First-principles data

P4Se5 in Pna21 by r2SCAN+D4 -> heat of formation -0.07 eV atom⁻¹
UMg3Ni8 in R3m, (11-26) face by r2SCAN meta-GGA -> specific surface energy 1.83 J m-2
LiMgAlH6 in P63 by r2SCAN meta-GGA -> heat of formation -0.19 eV atom⁻¹ [measured: LiMgAlH6 (P321): formation enthalpy -186.4 kJ/mol]
KSCN in Pbcm, (112) face by r2SCAN meta-GGA -> valence band maximum below the vacuum level 5.62 eV